Computed values

| crystal | symmetry | case | functional | remark | mean electron effective mass [m_e] | observed |
|---|---|---|---|---|---|---|
| trigonal Ta₂SrO₆ | #162 | (101̄0) plane strained biaxially by +1.2% | r²SCAN | doubtful | 1.56 | - |
| BrI | Cmcm | -3% biaxial strain in the (001) plane, other dimensions held | r2SCAN+D3(BJ) | - | 0.63 | - |
| KSrSb | P63/mmc | - | HSE | - | 0.17 | - |
| tetragonal AlZn₂AgTe₄ | #121 | - | GGA-PBEsol | - | 0.09 | - |
| monoclinic Rb₃K₃H₄F₂ | #5 | - | HSE12s | - | 0.63 | - |
| trigonal KCsTeSe | #156 | +1.2% uniaxial strain parallel to [112̄0] | GGA-PBEsol | - | 0.28 | - |
| KGaSnS4 | I-4 | - | GGA-PBEsol | - | 0.44 | - |
| monoclinic C₆H₁₄N₈NiO₂ | #14 | - | rev-vdW-DF2 | - | 1.55 | - |
| rhombohedral BiScBa₂O₆ | #148 | - | GGA-PBEsol | - | 0.54 | - |
| alpha-B₂O₃ | #152 | -1.5% uniaxial strain parallel to [0001] | LDA | - | 1.69 | - |
| monoclinic HgAgLiSiTe₄ | #7 | - | GGA-PBEsol | - | 0.11 | - |
| trigonal V₂MnBaK₂O₈ | #164 | (112̄0) plane strained biaxially by -2% | GGA-PBEsol | doubtful: the result may have an error that comes from the set-up or the analysis | 1.55 | - |
| tetragonal Al₅PSb₄ | #82 | 3 GPa | SCAN | doubtful | 0.32 | - |
| rhombohedral C₃H₁₂GaN | #160 | 6 GPa | LDA | doubtful | 1.51 | - |
| rhombohedral BiScSrBaO₆ | #146 | - | LAK | - | 0.61 | - |
| chalcopyrite ZnSiP₂ | #122 | - | LDA | - | 0.35 | electron mass 0.4 m_e (single crystal) |